formula	system	method	remark	result
bare TiN(100)	reaction ZrCp(NMe2)3 → Zr(NMe2)3* + C5H5* (ZrCp(NMe2)3 = (cyclopentadienyl)tris(dimethylamido)zirconium), 1.16 nm² cell	optB88-vdW//r2SCAN+rVV10	r2SCAN+rVV10 missed its lab check on barriers; crowded by its periodic images; from a constrained structure, not a true saddle	activation barrier (from the adsorbed state) 1.08 eV
Si(110) covered by a monolayer of hydrogen (one atom bound to each uppermost Si)	reaction MoOCl4 → MoOCl3* + Cl* (opening one of the surface's Si-Si bonds), supercell area of 1.25 nm²	optB88-vdW//r2SCAN+rVV10	r2SCAN+rVV10 missed its lab check on barriers; a higher saddle may lie on the way; a spin crossing wasn't calculated; an approximate top, which may be no true saddle; an electron probably moves on adsorption; its electronic state is in doubt	activation barrier (from the adsorbed state) 1.72 eV
amorphous SiO2 with 4.1 OH per nm²	reaction C4H11O2Si* + H2 → C4H12O2Si + H* at a full inhibitor layer of butyltrihydroxysilane (bound by Si(nBu)(OH)3 + H* → SiC4H11O2* + H2O; 2.8 per nm²), 1.45 nm² cell	ωB97M-V//r2SCAN+rVV10	r2SCAN+rVV10 missed its lab check on layers' densities and losses; one patch of a glass that a learned potential made; the slab has a lower form	activation barrier (from the adsorbed state) 2.75 eV; transition-state energy (relative to the separated reactants) 2.65 eV; reaction energy (from the separated reactants to the adsorbed products) 0.88 eV; reaction energy (from the separated reactants to the separated products) 2.26 eV; desorption energy of the gaseous product 1.38 eV
clean W(110)	reaction C8H20NSi* → CH2* + C7H18NSi* at a full inhibitor layer of butyl(dimethylamino)dimethylsilane (bound by SiMe2(nBu)(NMe2) → SiC8H20N* + ½ H2; 2.0 per nm²), supercell area of 1.48 nm²	rev-vdW-DF2//r2SCAN+rVV10	r2SCAN+rVV10 missed its lab check on layers' densities and losses	activation barrier 0.15 eV
amorphous HfO2 surface bearing 6.7 OH groups per nm²	reaction O-H* + MoCp2H2 → O-MoH(C5H5)2* + H2 (MoCp2H2 = bis(cyclopentadienyl)dihydridomolybdenum), supercell area of 1.19 nm²	ωB97M-V//r2SCAN+rVV10	r2SCAN+rVV10 missed its lab check on barriers; one patch of a glass that a learned potential made	activation barrier (from the adsorbed state) 2.40 eV; transition-state energy (relative to the separated reactants) 0.87 eV
clean Rh(111)	reaction MoCl5 → MoCl4* + Cl* at a full inhibitor layer of butanethiol (bound by BuSH → C4H9S* + ½ H2; 7.0 per nm²), supercell area of 0.99 nm²	optB88-vdW//r2SCAN+rVV10	not checked against measurements; a structure isn't fully relaxed; a surface atom is drawn up, over an unknown barrier; from a constrained structure, not a true saddle; its electronic state is in doubt; r2SCAN+rVV10's magnetism here may be an artefact; the adsorbed precursor is ionized, so this holds only at about one per cell	activation barrier (from the adsorbed state) 4.73 eV
(2×1)-reconstructed Si0.5Ge0.5(100) with each dimer atom capped by one H	reaction Ge-H* + MoF6 → Ge-MoF5* + HF, supercell area of 1.22 nm²	rev-vdW-DF2//r2SCAN+rVV10	r2SCAN+rVV10 missed its lab check on barriers; a higher saddle may lie on the way; an electron probably moves on adsorption; one random arrangement of the alloy; the path was followed in a higher electronic state	activation barrier (from the adsorbed state) 1.46 eV
amorphous TiO2 with 4.1 OH/nm² after CpRu(CO)2Et reacts as O-H* + RuCpEt(CO)2 → O-Ru(C5H5)(CO)2* + C2H6	reaction Ru(C5H5)(CO)2* + H2 → RuH(C5H5)(CO)2* + H* (with that H on an atom that held the fragment), supercell area of 1.46 nm²	optB88-vdW//r2SCAN+rVV10	not checked against measurements; one patch of a glass that a learned potential made	activation barrier (from the adsorbed state) 1.30 eV; transition-state energy (relative to the separated reactants) 1.18 eV
wurtzite-structure (B4) CoO(0001) with 5.7 bridging OH per nm², standing in for the native oxide of cobalt	reaction O-[C6H11]* + MoCl5 → O-MoCl4* + [C6H11]Cl* at a full inhibitor layer of 3-hexyne (bound by hexyne + H* → C6H11*; 2.8 per nm²), supercell area of 1.40 nm²	r2SCAN+rVV10	not checked against measurements; a higher saddle may lie on the way; an unconfirmed saddle; other bonds change too; the adsorbed precursor is ionized, so this holds only at about one per cell	activation barrier (from the adsorbed state) 2.74 eV
clean distorted cubic-phase TaN(100)	reaction HfCp(OMe)3 → C8H13HfO3* + H* (by C-H scission, with the H going to the surface's N; HfCp(OMe)3 = (cyclopentadienyl)trimethoxohafnium), supercell area of 1.54 nm²	optB88-vdW//r2SCAN+rVV10	r2SCAN+rVV10 missed its lab check on barriers; its electronic state is in doubt; the ideal slab's distortion is peculiar to this cell	activation barrier (from the adsorbed state) 1.42 eV
disordered RuO2 layer on Ru(0001), with 3.8 OH per nm² (a model of ruthenium's native oxide)	reaction O-H* + Ru(acac)3 → O-Ru(acac)2* + Hacac (Ru(acac)3 = tris(acetylacetonato)ruthenium), 1.57 nm² cell	RPBE//r2SCAN+rVV10	r2SCAN+rVV10 missed its lab check on barriers; its electronic state is in doubt; one patch of a glass that a learned potential made	activation barrier (from the adsorbed state) 1.19 eV; transition-state energy (relative to the separated reactants) 2.03 eV
amorphous WO3 with 4.1 OH per nm² (a model of tungsten's native oxide)	reaction MoO2(acac)2 → MoO2(acac)* + acac* (MoO2(acac)2 = bis(acetylacetonato)dioxomolybdenum), 1.46 nm² cell	optB88-vdW//r2SCAN+rVV10	r2SCAN+rVV10 missed its lab check on barriers; a higher saddle may lie on the way; an approximate top, which may be no true saddle; one patch of a glass that a learned potential made	activation barrier (from the adsorbed state) 0.88 eV; transition-state energy (relative to the separated reactants) -0.80 eV
hydroxylated (-111) surface of monoclinic ZrO2, with 4.5 bridging OH groups per nm²	reaction Ru(cymene)(chd) → Ru(cymene)* + chd (Ru(cymene)(chd) = (1,3-cyclohexadiene)(p-cymene)ruthenium), supercell area of 1.33 nm²	r2SCAN+rVV10	this method missed its lab check on barriers; a higher saddle may lie on the way; a lower path may exist; an approximate top, which may be no true saddle; crowded by its periodic images; other bonds change too	activation barrier (from the adsorbed state) 2.48 eV; transition-state energy (relative to the separated reactants) 1.28 eV
amorphous Al2O3 with 7.2 OH nm⁻² after the reaction O-H* + MoO2Br2 → O-MoO2Br* + HBr	reaction MoO2Br* + H2 → MoHO2* + HBr, supercell area of 1.11 nm²	rev-vdW-DF2//r2SCAN+rVV10	not checked against measurements; one patch of a glass that a learned potential made; the slab has a lower form	activation barrier (from the adsorbed state) 1.66 eV; transition-state energy (relative to the separated reactants) 1.56 eV; reaction energy (from the separated reactants to the adsorbed products) 1.11 eV; reaction energy (from the separated reactants to the separated products) 1.41 eV; desorption energy of the gaseous product 0.30 eV
amorphous MoO3 with 4.1 × 10¹⁴ OH/cm² (model of Mo native oxide)	reaction O-H* + Ru(EtCp)2 → O-Ru(EtCp)* + EtCpH (Ru(EtCp)2 = bis(ethylcyclopentadienyl)ruthenium) at a full inhibitor layer of ethanol (bound by EtOH + OH* → C2H5O* + H2O; 3.4 per nm²), less one molecule per cell,, supercell area of 1.46 nm²	r2SCAN+rVV10	not checked against measurements; from a constrained structure, not a true saddle; one patch of a glass that a learned potential made; the adsorbed precursor is ionized, so this holds only at about one per cell	activation barrier (from the adsorbed state) 1.70 eV
(0001) surface of β-Si3N4 bearing 6.0 chlorine atoms and 6.0 NH groups per square nanometer	reaction Cl* + Hf(NEtMe)4 → NEtMe* + HfCl(NEtMe)3 (Hf(NEtMe)4 = tetrakis(ethylmethylamido)hafnium), supercell area of 1.50 nm²	HSE06-D3(BJ)//r2SCAN+rVV10	r2SCAN+rVV10 missed its lab check on barriers	activation barrier (from the adsorbed state) 2.51 eV; transition-state energy (relative to the separated reactants) 1.73 eV
clean Cu(111)	reaction CoCp(CO)2 → C7H4CoO2* + H* (by C-H scission; CoCp(CO)2 = dicarbonyl(cyclopentadienyl)cobalt), supercell area of 0.88 nm²	rev-vdW-DF2//r2SCAN+rVV10	r2SCAN+rVV10 missed its lab check on barriers; a structure isn't fully relaxed	activation barrier (from the adsorbed state) 1.31 eV
bare (001) face of TiSi2 in the C54 structure (Strukturbericht notation)	reaction C4H9S* + H2 → BuSH + H* at a full inhibitor layer of butanethiol (bound by BuSH → C4H9S* + H*; 5.1 per nm²), supercell area of 1.57 nm²	rev-vdW-DF2//r2SCAN+rVV10	r2SCAN+rVV10 missed its lab check on layers' densities and losses; a higher saddle may lie on the way; the slab has a lower form	activation barrier (from the adsorbed state) 0.80 eV; transition-state energy (relative to the separated reactants) 0.76 eV
(2×1)-O/Mo(110) with 1/2 ML of O at 3-fold sites	reaction MoCl5 → MoCl4* + Cl* at a full inhibitor layer of butanethiol (bound by BuSH → C4H9S* + ½ H2; 5.0 per nm²), less one molecule per cell,, supercell area of 1.82 nm²	rev-vdW-DF2//r2SCAN+rVV10	not checked against measurements; an unconfirmed saddle; the adsorbed precursor is ionized, so this holds only at about one per cell; the reference layer relaxed to a lower form	activation barrier (from the adsorbed state) 0.29 eV